First-principles data

[GGA-PBEsol] SiGe (C2/m), (001) surface, 13.4 Å film, hydrogen-capped: minimum interatomic distance excluding H atoms = 2.346 Å
[HSE] Ge5Si (C2/m): minimum interatomic distance excluding H atoms = 2.404 Å
[HSE] Si (silicon) (P2_1/m, monoclinic): minimum interatomic distance excluding H atoms = 2.281 Å